Computed values

SrCaZrPbO6 in R3, under uniaxial strain of +1.6% in the [1-100] direction, other dimensions fixed
functional: PBEsol
energy difference ΔE with respect to the unstrained lattice: 2.628 meV atom⁻¹
tension-positive uniaxial stress: 3.730 GPa

Sn2Ge3SiN8 in R3m, +1.5% uniaxial strain along [0001], other dimensions held
functional: r2SCAN
energy difference ΔE with respect to the unstrained lattice: 3.293 meV atom⁻¹
tension-positive uniaxial stress: 6.310 GPa

A15 V3Au, biaxial ε_∥ = -1.2%, (001) plane
functional: r2SCAN+SOC
energy difference ΔE with respect to the unstrained lattice: 5.706 meV atom⁻¹
average of the two in-plane principal stresses (tension taken as positive): -5.524 GPa

Na4RaP2 in R-3m, -3% uniaxial strain along [1-100]
functional: PET-MAD-S 1.6+D3(BJ) (machine-learned potential)
energy difference ΔE with respect to the unstrained lattice: 4.823 meV atom⁻¹
tension-positive uniaxial stress: -2.076 GPa